Calculated properties

1. clean 2×1-reconstructed Si(001) surface, band of the O-H stretch of OH bonded to Si (one mode per cell) at the reacting site after the step H2O(g) → OH* + H* (at the two atoms of one dimer (bare Si and bare Si)), 2.4 nm² cell: PBEsol (remark: the product may have lower forms) bond length averaged over the stretching bonds 0.973 Å
2. gas-phase reaction YCp2(NCO) → YCp2 + NCO: a collision-limit estimate on CCSD(T)//PBE0-D3(BJ) (remark: not checked against measurements; the program warned about an electronic state) log10 of the upper limit to the high-pressure-limit rate constant (s⁻¹) at 200 °C -40.8, log10 of the upper limit to the high-pressure-limit rate constant (s⁻¹) at 300 °C -30.5, log10 of the upper limit to the high-pressure-limit rate constant (s⁻¹) at 400 °C -23.3
3. Ga2O3 with an amorphous structure, Ga atom (neighbours O at 1.87, 1.89, 2.01 and 2.04 Å; H at 1.65 Å; nearest metal Ga at 2.79 Å; 1.65 Å from the defect) at an O vacancy holding one H (charge +1; as H on metal; the missing O was bonded to 3 Ga; nearest metals Ga at 1.8 Å, Ga at 2.0 Å, Ga at 2.9 Å, Ga at 3.0 Å and Ga at 3.4 Å): LAK on r²SCAN geometries (remark: such values missed their lab check; a learned potential made the glass) ⁷¹Ga quadrupole coupling constant (C_Q) -24.5 MHz, quadrupolar asymmetry parameter ηQ 0.28
4. gaseous Rh(NH2)(chd), name: amido(1,3-cyclohexadiene)rhodium: ωB97M-V//ωB97X-D3(BJ) Rh 4d character of the excess-electron orbital in the relaxed anion 50 %, C 2p character of the excess-electron orbital in the relaxed anion 31 %, Rh 5s character of the excess-electron orbital in the relaxed anion 7 %, added-electron orbital character not attributable to occupied free-atom shells (geometry-optimized anion) 5 %, excess-electron orbital RMS radius (optimised anion) 1.9 Å
5. SiFI2(a) → SiI2(a) + F(a) on the Si-terminated (112) face of the tetragonal polymorph of MoSi2: harmonic transition-state theory on r²SCAN+rVV10//rev-vdW-DF2 (remark: the same calculation in rev-vdW-DF2 missed its lab check on barriers; a pose with a barely broken bond is lower; only an estimate, as no saddle converged) log10 of the reverse rate coefficient in s⁻¹ per surface site at 300 °C, for unit coverages of the reacting species 5.2
6. gas-phase ligand exchange Ir(acac)(CO)2 + SiH3N(CH3)2 → Ir(N(CH3)2)(CO)2 + SiH3OC(CH3)(CHC(CH3)(O)), acac: acetylacetonate: r²SCAN-D4//ωB97X-D3(BJ) (remark: not checked against measurements) reaction enthalpy ΔHr (298 K) 123.1 kJ/mol
7. interstitial oxygen in the asymmetric Σ17 (1 -5 5)/(-7 -1 1) boundary with 61.9° misorientation in fluorite-structured CoSi2, site ranked 41 of 77 from the most stable by a learned potential, 0.99 solute atoms per nm²: r2SCAN (remark: not checked against measurements; may depend on the cell's size) energy change on segregation from the most stable site in bulk CoSi2 (negative for binding) 0.19 eV
8. Ru(0001)/β-Si3N4(0001) CSL heterointerface containing Zr, one solute atom per 1.58 nm², matched at 25:3 surface cells, rotated by 30°, Si3N4 strained by 2.6% and 2.6%: r2SCAN (remark: not checked against measurements; an idealized interface, with no sites tried inside the Si3N4) free-surface segregation energy of a substitutional solute in ruthenium, segregated to the Ru fracture surface (negative if bound) -1.56 eV
9. 4H-SiC in P63mc, Al on Si's site next to interstitial C, 4H polytype, charge 0, spin 1/2, on the quasi-cubic site of Si, about Cs symmetry: r²SCAN on HSE06 geometries integrated spin density summed over all Al sites 0.00 electrons, integrated spin density summed over all C sites 0.77 electrons, integrated spin density summed over all Si sites 0.23 electrons
10. gaseous Sb2, name: diantimony: binary-encounter-Bethe (BEB) theory on Hartree-Fock orbitals with an ωB97M-V threshold (remark: not checked against measurements) total electron-impact ionization cross section at 10 eV 1.51 Å², total electron-impact ionization cross section at 12 eV 3.48 Å², total electron-impact ionization cross section at 15 eV 5.74 Å², total electron-impact ionization cross section at 20 eV 8.36 Å², total electron-impact ionization cross section at 30 eV 10.7 Å², total electron-impact ionization cross section at 50 eV 11.3 Å²
11. am-HfO2 with 6.7 F per nm² of surface, reaction Hf* + 4 F* + 4 Hhfac(g) → Hf vacancy + Hf(hfac)4(g) + 4 HF(g) at a top Hf atom (originally bonded to 5 F and 1 O), 1.19 nm² cell: RPBE//r²SCAN+rVV10 (remark: r2SCAN+rVV10 missed its lab check on which materials etch; one patch of a glass that a learned potential made; the surface is metastable, as it has a lower form) overall reaction energy, normalised to the number of atoms removed 2.83 eV
12. low-density amorphous structure of InGaZnO4 at 5.53 grams per cubic centimetre, Ga atom (with a share of the trapped electrons; neighbours O at 1.84, 1.84, 1.86 and 1.89 Å; nearest metal Ga at 2.70 Å; 2.25 Å from the defect) at an O vacancy (charge 0; the missing O was bonded to 1 In, 1 Ga and 2 Zn; nearest metals In at 1.9 Å, Zn at 2.0 Å, Zn at 2.2 Å, Ga at 2.3 Å and Zn at 3.6 Å): r2SCAN (remark: a learned potential made the glass) s-electron gain inside the atomic sphere vs. the same atom with no defect 0.04
13. reaction AlH2(EtCp)* → AlH2* + (EtCp)* on Al/Ir-terminated IrAl(110): r²SCAN+rVV10//rev-vdW-DF2 (remark: the same calculation in rev-vdW-DF2 missed its lab check; the path may rise further; only an estimate, as no saddle converged) ETS − E(gas-phase reactant) -3.81 eV
14. silicon-doped HfO2, antipolar orthorhombic phase (Pbca), dopant concentration 18.8% of cation sites, stress-free, one quasi-random Hf26Si6O64 cell: r2SCAN (remark: not checked against measurements; the monoclinic phase is strongly distorted) energy relative to the monoclinic phase 103.3 meV per formula unit
15. isolated In⁰–I⁰ atom pair, lowest electronic state found, relative to the separate atoms: scalar-relativistic ωB97M-V (remark: not checked against measurements) energy relative to the separated atoms at R = 1.4 Å 54.68 eV, energy relative to the separated atoms at R = 1.5 Å 36.44 eV, energy relative to the separated atoms at R = 1.6 Å 24.04 eV, energy relative to the separated atoms at R = 1.8 Å 9.429 eV, energy relative to the separated atoms at R = 2 Å 2.230 eV, energy relative to the separated atoms at R = 2.2 Å -1.260 eV
16. layer of surface-bound N atoms on (021)-oriented ZrSi2 with silicon termination (unit cell with c < a < b), 0.92 nm² cell: rev-vdW-DF2 (remark: not checked against measurements; the surface itself rearranges; lies above a mixture of thinner and denser layers in rev-vdW-DF2; may be far too high, as forms that rebuild the surface were set aside) E_form per adsorbate (mean, 13.1 nm⁻², N2(g) reference) -0.98 eV
17. pristine (-111) facet of m-ZrO2, surface Zr atom (bonded to 6 O, and to F of the adsorbate; 0.9 Å below the adsorbate-free surface's top heavy atom; one of 3 alike) beside reacted WF6 (split into F5W (on O and Zr) and F (on Zr)), coverage 0.75 per nm²: r²SCAN+rVV10 (remark: other products may be lower) smallest bond length d(Zr–O) 2.02 Å, largest bond length d(Zr–O) 2.37 Å, zirconium–fluorine bond distance to the adsorbate 2.14 Å
18. CoAl in Pm-3m, randomly placed Al atoms on Co sites, 2.8 per 100 lattice sites, or 6% of the Co sites, atoms at rest, averaged over directions: PBEsol + Kubo-Greenwood (remark: not checked against measurements; over 15% unsure, as the sampled cells differ; the extrapolation to zero broadening is over 20% unsure) residual (zero-temperature) resistivity 46.1 μΩ cm, residual electrical resistivity normalized by defect concentration 16 μΩ cm per % of sites
19. gas-phase electron-impact dissociative ionization GeOCl + e⁻ → Cl⁺ + GeO + 2e⁻: PBE0-D3(BJ)//ωB97X-D3(BJ) (remark: not checked against measurements) minimum energy thermochemically required for the reaction at 0 K 14.59 eV
20. wurtzite gallium nitride, In–vacancy complex (In_Ga–V_N), net spin 1 μB at charge +2 and 0 μB at charge +1: HSE06 (2+/+) level relative to the valence band maximum 0.08 eV, (2+/+) level's depth below the conduction band minimum 3.13 eV
21. LiF(100), reaction Li* + F* + SiCl4(g) → LiCl* + SiFCl3(g) at a top Li atom (originally bonded to 5 F), 1.18 nm² cell: rev-vdW-DF2//r²SCAN+rVV10 (remark: not checked against measurements) reaction energy of ligand uptake -0.11 eV
22. gas-phase ligand-exchange reaction HfF4 + Si2H6 → HfHF3 + SiH3SiH2F: PW6B95-D3(BJ)//ωB97X-D3(BJ) (remark: not checked against measurements; the saddle lies below the separated products) enthalpy of activation at 298 K (singlet pathway, from separated reactants) 80.3 kJ/mol
23. the gas-phase dissociative electron attachment e⁻ + ZnH2 → ZnH⁻ + H: CCSD(T)//ωB97X-D3(BJ) (remark: not checked against measurements) minimum energy thermochemically required for the reaction at 0 K 2.53 eV
24. NaCl-type ZnO with Ti on 2.08% of cation sites, compensated by 2.08% cation-site vacancies, stress-free, one quasi-random Zn46TiO48 cell: r²SCAN+rVV10 (remark: this method missed its lab check) total energy difference with respect to the wurtzite phase 113.9 meV per formula unit
25. TiN (100), bare, reaction BuCHCH2 → C6H11* + H* (by C-H scission, with the H going to the surface's N; BuCHCH2 = 1-hexene), 1.16 nm² cell: RPBE//r²SCAN+rVV10 (remark: not checked against measurements) final-state energy with products adsorbed, relative to reactants at infinite separation 1.61 eV
26. Ir5 cluster on Co(0001), unreacted with the surface: r²SCAN+rVV10 (remark: this method missed its lab check; a larger cell may hold a lower, longer shape; rests on an intact structure that is metastable against reacting with the surface; the program warned about an electronic state) energy of the heaped or upright form less the flat-lying form 1.24 eV
27. amorphous SiO2 surface with an OH density of 4.1 nm⁻², reaction O-H* + SiCl4 → O-SiCl3* + HCl (first ligand exchange), 1.45 nm² cell: transition-state theory on ωB97M-V//r²SCAN+rVV10 with a CCSD(T) cluster correction (remark: r2SCAN+rVV10 missed its lab check on barriers; one patch of a glass that a learned potential made) lg(k/s⁻¹), adsorbed state → TS, at 300 °C 0.1, lg(k/s⁻¹), adsorbed state → TS, at 400 °C 1.7
28. silicon-doped HfO2, antipolar orthorhombic phase (Pbca), dopant concentration 3.12% of cation sites, stress-free, one quasi-random Hf31SiO64 cell: HSE06 on r²SCAN+rVV10 geometries (remark: not checked against measurements) relative energy with respect to the ferroelectric Pca2_1 phase 2.0 meV per formula unit
29. O-transfer step from adsorbed CCCHO to the Mo(111) surface, CCCHO* → CHCC* + O*: optB88-vdW//rev-vdW-DF2 (remark: not checked against measurements) reaction energy E_rxn, non-interacting separate adsorbates -0.91 eV
30. electron-induced breakup of a free Mo(PF3) molecule into atomic molybdenum, the PF3⁺ cation and 2 outgoing electrons: ωB97M-V//ωB97X-D3(BJ) (remark: not checked against measurements; a ground state's spin is unsure) minimum energy thermochemically required for the reaction at 0 K 11.44 eV
31. TiBr3 + SiBrCl3 abstraction channel of the gas-phase TiBr4 + SiCl3 reaction: ωB97X-D3(BJ) internuclear separation of the reacting Ti–Br bond in the first reactant 2.30 Å, Mayer's bond order for the reacting titanium-bromine bond in the first-listed reactant 1.24, first reactant's Hirshfeld charge on titanium 0.30 e
32. clean Ag(111), ordered monolayer of the thiol C12H10S (R-SH → RS* + ½ H2, R = biphenyl-4-yl), 3.47 molecules per nm², 1 per cell: optB88-vdW on rev-vdW-DF2 geometries (remark: this kind of calculation missed its lab check; without the metal adatoms that real thiolates bind; such changes were mostly too negative; noisy by about 0.05 eV) ΔΦ -0.43 eV